DFT results

amorphous SiO2 with 4.1 OH per nm², trimethylaluminium adsorbed on a full inhibitor layer of (dimethylamino)trimethylsilane (bound by SiMe3(NMe2) + H* → SiC3H9* + C2H7N; 2.8 per nm²), less one molecule per cell,, 1.45 nm² cell; transition-state theory on optB88-vdW//r2SCAN+rVV10 (remark: not checked against measurements; one patch of a glass that a learned potential made; the slab has a lower form; with estimated vibrations); Arrhenius activation energy of molecular desorption at 250 °C: 0.94 eV; log10 of the rate coefficient for molecular desorption in s⁻¹ at 150 °C: 7.9; log10 of the rate coefficient for molecular desorption in s⁻¹ at 250 °C: 10.1; log10 of the rate coefficient for molecular desorption in s⁻¹ at 350 °C: 11.5
amorphous Si3N4 with 4.3 NH2 and 4.3 NH per nm², HfCl4 adsorbed on a full inhibitor layer of acetylacetone (enol) (bound by Hacac + NH2* → C5H7O2* + NH3; 3.4 per nm²), 1.16 nm² cell; transition-state theory on optB88-vdW//r2SCAN+rVV10 (remark: not checked against measurements; one patch of a glass that a learned potential made; the slab has a lower form; with estimated vibrations); Arrhenius activation energy of molecular desorption at 250 °C: 1.44 eV; log10 of the rate coefficient for molecular desorption in s⁻¹ at 150 °C: 1.6; log10 of the rate coefficient for molecular desorption in s⁻¹ at 250 °C: 4.9; log10 of the rate coefficient for molecular desorption in s⁻¹ at 350 °C: 7.1
amorphous HfO<sub>2</sub> film surface with an areal OH density of 6.7/nm², (cyclopentadienyl)tris(dimethylamido)hafnium adsorbed on a full inhibitor layer of trichloro(propyl)silane (bound by Si(nPr)Cl3 + H* → SiC3H7Cl2* + HCl; 2.5 per nm²), in-plane cell area 1.19 nm²; transition-state theory on HSE06-D3(BJ)//r2SCAN+rVV10 (remark: not checked against measurements; one patch of a glass that a learned potential made; with estimated vibrations); Arrhenius activation energy of molecular desorption at 250 °C: 0.78 eV; log10 of the rate coefficient for molecular desorption in s⁻¹ at 150 °C: 9.8; log10 of the rate coefficient for molecular desorption in s⁻¹ at 250 °C: 11.6; log10 of the rate coefficient for molecular desorption in s⁻¹ at 350 °C: 12.8